DFT results

At the r2SCAN+rVV10 level, F substituting for O at the 180° domain wall on (100) in ferroelectric orthorhombic (Pca2_1) Hf0.5Zr0.5O2 (with the tetragonal pattern reversed and the polar layers in register, cations ordered in planes that alternate along c, charge +1, defect at (0.25, 0.75, 0.25) of the non-polar parent's cell, 3-fold O site, one defect per 51 Å² of wall) shows a shortest bond of F (at its best place at the wall) of 2.11 Å, a Bader charge of F (at its best place at the wall) of -0.81 e, a shortest bond of F (in its preferred domain) of 2.13 Å and a Bader charge of F (in its preferred domain) of -0.82 e.